Computed values

formula, system, functional, remark, avg. phonon-defect relaxation rate 1/τ_def (f = 1 THz) [ns⁻¹], avg. phonon-defect relaxation rate 1/τ_def (f = 1.5 THz) [ns⁻¹], avg. phonon-defect relaxation rate 1/τ_def (f = 2 THz) [ns⁻¹], avg. phonon-defect relaxation rate 1/τ_def (f = 3 THz) [ns⁻¹], avg. phonon-defect relaxation rate 1/τ_def (f = 4 THz) [ns⁻¹], avg. phonon-defect relaxation rate 1/τ_def (f = 6 THz) [ns⁻¹]
gallium nitride (GaN), "Si substitutional on N, charge -1, no free-carrier scattering, 1e20 defects/cm³", r2SCAN + T-matrix and Boltzmann transport, this method missed its lab check on dopants that give free carriers; the defect's scattering is probably a little low; the change in the bonds probably reaches beyond the atoms calculated, 0.083, 0.46, 1.7, 17, 110, 71